DFT results

ωB97M-V//ωB97X-D3(BJ) run on gaseous RhO(OH)2, name: dihydroxooxorhodium finished: Rh 4d character of the orbital vacated on vertical ionization = 67 %, O 2p character of the orbital vacated on vertical ionization = 20 %, Rh 5s character of the orbital vacated on vertical ionization = 11 %, r_rms of the orbital vacated on vertical ionisation = 1.3 Å
ωB97M-V//ωB97X-D3(BJ) run on gaseous RhClBr, name: bromochlororhodium finished: Rh 4d character of the orbital vacated on vertical ionization = 94 %, Br 4p character of the orbital vacated on vertical ionization = 4 %, r_rms of the orbital vacated on vertical ionisation = 1.1 Å
ωB97M-V//ωB97X-D3(BJ) run on gaseous Rh(Me-amd), name: (N,N'-dimethylacetamidinato)rhodium (remark: a ground state's spin is unsure) finished: Rh 4d character of the orbital vacated on vertical ionization = 85 %, Rh 5s character of the orbital vacated on vertical ionization = 9 %, r_rms of the orbital vacated on vertical ionisation = 1.2 Å
ωB97M-V//ωB97X-D3(BJ) run on gaseous Rh(NO), name: nitrosylrhodium finished: Rh 4d character of the orbital vacated on vertical ionization = 71 %, Rh 5s character of the orbital vacated on vertical ionization = 16 %, N 2s character of the orbital vacated on vertical ionization = 5 %, r_rms of the orbital vacated on vertical ionisation = 1.3 Å